First-principles data

SrSc2Te4 (Pnma) by r2SCAN+rVV10 -> bulk modulus 49 GPa
TlYW2O8 (C2/c) by r2SCAN+rVV10 -> bulk modulus 114 GPa
Sc10Ru2Sn5 (Cm) by r2SCAN meta-GGA -> bulk modulus 77 GPa
CsAl3Ge3O11 (P21) by r2SCAN meta-GGA -> bulk modulus 53 GPa
calcium nitride fluoride (Ca2NF) (I41/amd) by r2SCAN meta-GGA -> bulk modulus 75 GPa
ZnAlCrS4 (P4122) by r2SCAN meta-GGA -> bulk modulus 95 GPa
strontium fluoroberyllate (SrBeF4) (P21/c) by r2SCAN meta-GGA -> bulk modulus 66 GPa
Hf3Zr2TiC4N2 (Pmma) by DFT (PBEsol) -> bulk modulus 254 GPa
Tb3ScS6 (Ia-3) by r2SCAN meta-GGA -> bulk modulus 71 GPa
Cs2Zr27Bi18N18 (P3m1) by r2SCAN meta-GGA -> bulk modulus 39 GPa
magnesium pyrovanadate (Mg2V2O7) (P-3) by r2SCAN+rVV10 -> bulk modulus 67 GPa
KPb5ScO12 (C2/m) by r2SCAN meta-GGA -> bulk modulus 70 GPa
AsTe2 (C2) by r2SCAN+rVV10 -> bulk modulus 19 GPa
BaAg8S5 (P21/m) by r2SCAN+rVV10 -> bulk modulus 59 GPa
NaHTeOF6 (P1) by r2SCAN+rVV10 -> bulk modulus 18 GPa
Mg3Si2Se6 (P-31c) by r2SCAN+rVV10 -> bulk modulus 47 GPa
Sr3P4O13 (P-1) by r2SCAN meta-GGA -> bulk modulus 62 GPa
NaW4Si8N16 (P-6m2) by r2SCAN meta-GGA -> bulk modulus 100 GPa
ScTi2Mo2Tc2 (R-3m) by r2SCAN meta-GGA -> bulk modulus 174 GPa
NaAc3CdO6 (R-3c) by r2SCAN meta-GGA -> bulk modulus 116 GPa
Li2GeSe3 (Cmc21) by r2SCAN meta-GGA -> bulk modulus 30 GPa
cubic hafnium tungstate by DFT (PBEsol) -> bulk modulus 100 GPa [measured: bulk modulus 69 GPa (α, 298 K)]
Rb3Ti8O17 (Cm) by r2SCAN meta-GGA -> bulk modulus 114 GPa
HgZn4Ga16Ge3As24 (P2) by r2SCAN meta-GGA -> bulk modulus 70 GPa
YSc4O6 (Cmcm) by r2SCAN meta-GGA -> bulk modulus 177 GPa
Co21Ge2C6 (Fm-3m) by DFT (PBEsol) -> bulk modulus 295 GPa
V3Ge2Si4 (C222) by r2SCAN meta-GGA -> bulk modulus 172 GPa
La2PdPb6 (Fm-3m) by r2SCAN meta-GGA -> bulk modulus 52 GPa
Bi2CrO4(SeO4)2 (C2/c) by r2SCAN+rVV10 -> bulk modulus 21 GPa
Pd15Se2 (P4mm) by r2SCAN meta-GGA -> bulk modulus 141 GPa
Ba2LaSc4In3O2 (I4/mmm) by r2SCAN meta-GGA -> bulk modulus 45 GPa
BN (F-43m) by r2SCAN meta-GGA -> bulk modulus 392 GPa [measured: bulk modulus 369 GPa (cubic)]